PdSi2P3 (space group Imm2) was studied in DFT-r2SCAN, where its net magnetization equals 0.00 Bohr magnetons per atom.

Within DFT-PBEsol, Co3CrY2 (space group R-3m) is found to have a bulk modulus B_0 of 141 GPa.

NbSc2LaS6 (space group P-1) was studied in r2SCAN+rVV10, where its formation energy from the elements equals -1.97 eV/atom.

Within DFT-r2SCAN, BeF2 (space group I-42d) is found to have a bulk modulus B_0 of 12 GPa. Experiment gives BeF2 (amorphous) a bulk modulus of 19 GPa (adiabatic).

Within HSE06+D3, HfFe2Se4 (space group C2/c) is found to have a formation energy from the elements of -1.01 eV/atom.

Within DFT-r2SCAN, the (1 0 1) surface of Ni6Zn2Li8O15 (space group I4/mmm) is found to have a γ_surf of 1.31 J/m².

Within r2SCAN+DMFT at 600 K with a fixed double counting, paramagnetic, NiCuAu2 (space group P4/mmm) (double counting: fixed, bands: r2scan, kelvin: 600) is found to have a DMFT spectral gap in the paramagnetic state of 0.0 eV, a largest screened local moment along one axis from paramagnetic DMFT of 0.17 μ_B and a maximum DMFT instantaneous local moment √⟨m_z²⟩ of 0.96 μ_B.

Within DFT-HSE06, CrCuS2 (space group P6_3mc) is found to have a net magnetization of 0.00 Bohr magnetons per atom.